Simulation summary

amorphous ternary oxide containing indium and gallium in a mole ratio of 1 to 1, In atom (bonded to 6 O at 2.10 to 2.38 Å), defect-free, melt-quenched sample 3 | r²SCAN with semicore states (remark: such values missed their lab check, which had only other elements; a learned potential made the glass) | ¹¹⁵In quadrupole coupling C_Q (eQV_zz/h): -195 MHz
a-InGaZnO₄ cooled at a rate of 270 × 10¹² K/s, In atom (bonded to 6 O; 3.21 Å from the defect) at an O vacancy holding two H (charge +2; as one H on metal and a hydroxyl; the missing O was bonded to 1 In, 1 Ga and 2 Zn; nearest metals Ga at 1.8 Å, In at 2.1 Å, Zn at 2.4 Å, Zn at 2.5 Å and In at 3.5 Å) | r2SCAN (remark: such values missed their lab check, which had only other elements; a learned potential made the glass) | ¹¹⁵In quadrupole coupling C_Q (eQV_zz/h): -196 MHz | EFG asymmetry parameter η: 0.82
amorphous ternary oxide containing indium and zinc in a mole ratio of 5 to 1, In atom (bonded to 5 O at 2.06 to 2.16 Å), defect-free, melt-quenched sample 2 | HSE06 on r²SCAN geometries (remark: such values missed their lab check, which had only other elements; a learned potential made the glass) | ¹¹⁵In quadrupole coupling C_Q (eQV_zz/h): -63 MHz
amorphous In-Ga-Zn oxide (In:Ga:Zn = 10:1:1), In atom (with a share of the trapped electrons; neighbours O at 2.07, 2.16, 2.25 and 2.55 Å; nearest metal Ga at 2.57 Å; 5.26 Å from the defect) at interstitial H (charge -1; as a hydroxyl; nearest metals In at 2.6 Å, Ga at 2.7 Å, In at 2.7 Å, In at 3.1 Å and Zn at 3.2 Å) | LAK on r²SCAN geometries (remark: such values missed their lab check, which had only other elements; a learned potential made the glass; metals trap two of the electrons, and in HSE06 such forms are almost never as stable as charge +1; includes a lasting rearrangement of the glass) | ¹¹⁵In quadrupole coupling C_Q (eQV_zz/h): -373 MHz | EFG asymmetry parameter η: 0.48
non-crystalline In₂O₃, In atom (bonded to 6 O; 3.43 Å from the defect) at an O vacancy (charge +2; the missing O was bonded to 4 In; nearest metals In at 2.3 Å, In at 2.5 Å, In at 2.5 Å, In at 2.6 Å and In at 3.1 Å) | HSE06 on r²SCAN geometries (remark: such values missed their lab check, which had only other elements; a learned potential made the glass) | ¹¹⁵In quadrupole coupling C_Q (eQV_zz/h): 244 MHz
amorphous In-Ga-Zn oxide (In:Ga:Zn = 3:1:2), In atom (bonded to 5 O at 2.13 to 2.19 Å), defect-free, quenched sample 6 | HSE06 on r²SCAN geometries (remark: such values missed their lab check, which had only other elements; a learned potential made the glass) | ¹¹⁵In quadrupole coupling C_Q (eQV_zz/h): 224 MHz
amorphous In-Ga-Zn oxide (In:Ga:Zn = 4:2:3), In atom (bonded to 5 O; 2.49 Å from the defect) at an O vacancy (charge 0; the missing O was bonded to 2 In and 2 Ga; nearest metals Ga at 1.5 Å, Ga at 1.9 Å, In at 2.4 Å, In at 2.5 Å and Zn at 3.5 Å) | r2SCAN (remark: such values missed their lab check, which had only other elements; a learned potential made the glass; it may ionize in a larger cell; the sign means little, as η is near 1) | ¹¹⁵In quadrupole coupling C_Q (eQV_zz/h): -99 MHz | EFG asymmetry parameter η: 0.99
amorphous In-Ga oxide (In:Ga = 2:1), In atom (bonded to 6 O at 2.08 to 2.33 Å), defect-free, quenched sample 1 | HSE06 on r²SCAN geometries (remark: such values missed their lab check, which had only other elements; a learned potential made the glass) | ¹¹⁵In quadrupole coupling C_Q (eQV_zz/h): 97 MHz
amorphous ternary oxide containing indium and gallium in a mole ratio of 3 to 1, In atom (bonded to 4 O; to 5 O without the defect; 2.48 Å from the defect) at an O vacancy holding one H (charge +1; as H on metal; the missing O was bonded to 2 In and 1 Ga; nearest metals Ga at 1.8 Å, In at 2.6 Å, In at 2.6 Å, Ga at 2.9 Å and In at 3.6 Å) | HSE06 on r²SCAN geometries (remark: such values missed their lab check, which had only other elements; a learned potential made the glass) | ¹¹⁵In quadrupole coupling C_Q (eQV_zz/h): 258 MHz
amorphous multicomponent oxide with In, Ga and Zn cations in a mole ratio of 3:1:1, In atom (bonded to 5 O; 3.99 Å from the defect) at an O vacancy (charge 0; the missing O was bonded to 3 In; nearest metals In at 1.7 Å, In at 2.0 Å, In at 2.6 Å, Zn at 3.3 Å and In at 3.6 Å) | HSE06 on r²SCAN geometries (remark: such values missed their lab check, which had only other elements; a learned potential made the glass) | ¹¹⁵In quadrupole coupling C_Q (eQV_zz/h): 224 MHz
amorphous multicomponent oxide with In, Ga and Zn cations in a mole ratio of 2:1:1, In atom (with a share of the trapped electrons; neighbours O at 2.11, 2.17, 2.28, 2.40 and 2.44 Å; nearest metal Zn at 2.81 Å; 2.78 Å from the defect) at interstitial H (charge -1; as a hydroxyl; nearest metals Ga at 2.3 Å, Zn at 2.5 Å, In at 2.7 Å, In at 2.8 Å and Zn at 2.8 Å) | LAK on r²SCAN geometries (remark: such values missed their lab check, which had only other elements; a learned potential made the glass; it may ionize in a larger cell; metals trap two of the electrons, and in HSE06 such forms are almost never as stable as charge +1; includes a lasting rearrangement of the glass) | ¹¹⁵In quadrupole coupling C_Q (eQV_zz/h): -258 MHz | EFG asymmetry parameter η: 0.52
amorphous multicomponent oxide with In, Ga and Zn cations in a mole ratio of 1:1:4, In atom (bonded to 6 O; 2.58 Å from the defect) at interstitial H (charge +1; as a hydroxyl; nearest metals Zn at 2.5 Å, Zn at 2.5 Å, In at 2.6 Å, Zn at 2.7 Å and In at 2.7 Å) | r2SCAN (remark: such values missed their lab check, which had only other elements; a learned potential made the glass; includes a lasting rearrangement of the glass) | ¹¹⁵In quadrupole coupling C_Q (eQV_zz/h): 243 MHz | EFG asymmetry parameter η: 0.20